Calculated properties

| compound | symmetry | system | theory | result |
|---|---|---|---|---|
| (110) Cs₂I surface | P4₂/mnm | slab: large | r2SCAN | ΔE_H* (r2SCAN) -0.44 eV; *CH₃ adsorption energy ΔE from r2SCAN 0.34 eV; r2SCAN adsorption energy of H relative to that of CH₃ -0.78 eV |
| PdSbS | Pca21 | (010) surface, slab: large | r2SCAN | ΔE_H* (r2SCAN) 0.34 eV; *OOH adsorption energy ΔE from r2SCAN 4.24 eV; r2SCAN adsorption energy of H relative to that of OOH -3.90 eV |
| YCu8 | R-3m | (0001) surface | r2SCAN | ΔE_H* (r2SCAN) -0.30 eV; ΔE_S* (r2SCAN) -1.22 eV; r2SCAN adsorption energy of H relative to that of S 0.92 eV |
| (100) Ti₃WC₄ surface | Pm3̄m | slab: large | r2SCAN | ΔE_H* (r2SCAN) -0.17 eV |
| (001) HfTi₂Hg₄ surface | I4mm | slab: large | r2SCAN | ΔE_H* (r2SCAN) 0.31 eV; *OH adsorption energy ΔE from r2SCAN 0.29 eV; r2SCAN adsorption energy of H relative to that of OH 0.02 eV |
| (101) Co₂GeAs surface | Pmn2₁ | slab: large | r2SCAN | ΔE_H* (r2SCAN) -0.41 eV; ΔE_S* (r2SCAN) -1.33 eV; r2SCAN adsorption energy of H relative to that of S 0.92 eV |
| NbCu4In5 | P4/mmm | (001) surface, slab: large | r2SCAN | ΔE_H* (r2SCAN) 0.17 eV |
| Mn10RhPd33I2 | Amm2 | (001) surface, slab: large | r2SCAN | ΔE_H* (r2SCAN) -0.22 eV |
| (001) Ta₃Sn surface | P4/nmm | slab: large | r2SCAN | ΔE_H* (r2SCAN) -0.43 eV |
| ScNi₃Cu₂ | R3m | slab: large | r2SCAN | ΔE_H* (r2SCAN) -0.84 eV |
| (110) ZrCoGa₂ surface | I4mm | - | r2SCAN | ΔE_H* (r2SCAN) -0.80 eV; ΔE_N* (r2SCAN) -0.78 eV; r2SCAN adsorption energy of H relative to that of N -0.02 eV |
| (001) Ta₈W₄AsS₂₃ surface | Cm | slab: large | r2SCAN | ΔE_H* (r2SCAN) -0.65 eV |
| (001) Nb₃Cu₂Tl₂ surface | P2/m | - | r2SCAN | ΔE_H* (r2SCAN) 0.63 eV |
| Ti3TaN4 | Pm-3m | (100) surface, slab: large | r2SCAN | ΔE_H* (r2SCAN) -0.49 eV |
| RhGe | Pnma | (011) surface, slab: large | r2SCAN | ΔE_H* (r2SCAN) -0.41 eV |
| Nb3Cu2Bi2 | I4/mmm | (001) surface, slab: large | r2SCAN | ΔE_H* (r2SCAN) 0.94 eV |